{"compound": "bare Si(100), with buckled dimers (p(2×2))", "system": "surface Si atom (bonded to 3 Si, and to Mo of the adsorbate; 0.3 Å below the adsorbate-free surface's top heavy atom) beside the adsorbed product of the step MoO2Cl2 → MoO2Cl* + Cl*, coverage 0.85 per nm²", "method": "PBEsol ΔSCF on r²SCAN+rVV10 geometries", "remark": "its lab check passed, but had no case like this; the product may have lower forms; less sure, as electrons probably drifted into a level that the hole pulls down", "core-level Si 2p3/2 binding energy (from the vacuum level of the adsorbate-free surface, calibrated to one measured line) [eV]": 104.44, "core-level Si 2p3/2 binding-energy shift (relative to the substrate's own line) [eV]": 0.10}
{"compound": "amorphous InGaZnO4 (a-InGaZnO4)", "system": "Ga atom (bonded to 4 O; 3.65 Å from the defect) at an O vacancy (charge +2; the missing O was bonded to 2 In and 1 Zn; nearest metals Zn at 2.0 Å, In at 2.1 Å, In at 2.3 Å, Zn at 2.7 Å and Zn at 3.1 Å)", "method": "r2SCAN", "remark": "such values missed their lab check; a learned potential made the glass", "quadrupole coupling C_Q of ⁷¹Ga [MHz]": -16.9, "field-gradient asymmetry η": 0.54}
{"compound": "the second transition state in the aqueous oxidation of the Ge-Ge bond of GeH2F-GeH3 (a cluster model of germanium) by H2O2", "system": "3 further explicit waters, etchant at 1 mol/L, multistep oxidation; at this point: 2 Ge-O bonds form, Ge-Ge breaks and O-O breaks", "method": "B3LYP-D4/C-PCM", "Ge-Ge distance (bond to the leaving group) [Å]": 2.541, "magnitude of the imaginary frequency [cm-1]": 502, "Ge-O distance (forming bond) [Å]": 3.180, "angle between the forming bond and the bond to the leaving group [degrees]": 96}
{"compound": "the aqueous equilibrium [AlF2(H2O)4]⁺ + F⁻ ⇌ [AlF3(H2O)3] + H2O", "method": "ωB97M-V/SMD//B3LYP-D4 with 12 explicit outer waters", "remark": "this method missed its lab check; the method's mean absolute error on like measurements is 1.8 log units", "log10 of the binding constant at 25 °C": 4.6, "standard Gibbs energy of reaction at 25 °C [kJ/mol]": -26.3}
{"compound": "gas-phase silylation reaction AlF3 + Si2H6 → Al(SiH3)F2 + SiH3F", "method": "transition-state theory with Eckart tunneling on PW6B95-D3(BJ)//ωB97X-D3(BJ)", "remark": "not checked against measurements", "log10 of the rate constant in cm³ molecule⁻¹ s⁻¹ (100 °C, high-pressure limit)": -23.2, "log10 of the rate constant in cm³ molecule⁻¹ s⁻¹ (200 °C, high-pressure limit)": -21.2, "log10 of the rate constant in cm³ molecule⁻¹ s⁻¹ (300 °C, high-pressure limit)": -19.9, "log10 of the rate constant in cm³ molecule⁻¹ s⁻¹ (400 °C, high-pressure limit)": -18.9}
{"compound": "zinc-blende gallium(III) arsenide", "space_group": "F-43m", "system": "Mg-for-Ga substitution, q = -1, without phonon-carrier scattering", "method": "HSE06 (partly with r²SCAN force constants) + T-matrix and Boltzmann transport", "remark": "the same calculation in r2SCAN missed its lab check on dopants that give free carriers; the defect's scattering is probably a little low", "threshold defect concentration (lowering the lattice thermal conductivity at 300 K by 10%) [cm⁻³]": 2.5e+19, "threshold defect concentration (lowering the lattice thermal conductivity at 300 K by 50%) [cm⁻³]": 3.6e+20}
{"compound": "0.5 ML O(3-fold hollow)/Mo(110)-(2×1)", "system": "O atom (in C2F3O2; bonded to C, and to 3 Mo of the surface) of reacted CF3COOH (split into C2F3O2 (on Mo) and H (on Mo)), adsorbed at an areal density of 0.89/nm²", "method": "PBEsol ΔSCF on r²SCAN+rVV10 geometries", "remark": "not checked against measurements; other products may be lower", "core-level O 1s binding-energy shift (relative to O bonded to C in gaseous CF3COOH, after adding the adsorbate-free surface's work function) [eV]": -1.87}
{"compound": "reaction HCl* + O* → OH* + Cl* on Si-terminated C54-TiSi2(111)", "method": "RPBE//rev-vdW-DF2", "remark": "not checked against measurements", "reaction energy (each species adsorbed separately) [eV]": -0.39}
{"compound": "amorphous Ga-Zn-O with Ga:Zn = 1:5", "system": "O atom (bonded to 1 Ga and 3 Zn; 3.35 Å from the defect) at an O vacancy holding one H (charge +1; as H on metal; the missing O was bonded to 4 Zn; nearest metals Zn at 1.7 Å, Zn at 2.1 Å, Zn at 2.7 Å, Zn at 2.7 Å and Ga at 3.2 Å)", "method": "LAK on r²SCAN geometries", "remark": "such values missed their lab check; a learned potential made the glass", "quadrupole coupling C_Q of ¹⁷O [MHz]": -2.07}
{"compound": "bixbyite In2O3", "space_group": "Ia-3", "system": "interstitial H next to interstitial O, charge +1, atom: O with 1 O at 1.49 Å and 3 In at 2.16 to 2.25 Å, bonded to the defect's own O", "method": "r2SCAN", "Bader charge of O (ground state) [e]": -0.72, "change in the Bader charge of O (from the perfect crystal) [e]": 0.57}
{"compound": "VN (vanadium mononitride)", "space_group": "P-6m2", "system": "vacancy-assisted Cu migration, replacing nitrogen, with a nitrogen-site vacancy as its partner", "method": "r2SCAN", "remark": "this method missed its lab check; an upper bound", "activation energy of diffusion at a fixed vacancy concentration [eV]": 2.44}
{"compound": "clean (111) facet of Cu", "system": "reaction RuO4 → RuO4* (between the inhibitors) at a full inhibitor layer of 1,2,4-triazole (bound by triazole → C2H2N3* + ½ H2; 5.4 per nm²), 1.48 nm² supercell", "method": "optB88-vdW//r²SCAN+rVV10", "remark": "not checked against measurements; the inhibitors move aside, over an unknown barrier; the top may be a constrained point on the way into the layer", "transition-state energy (relative to the separated reactants) [eV]": -0.17, "activation barrier (from the adsorbed state) [eV]": 0.37}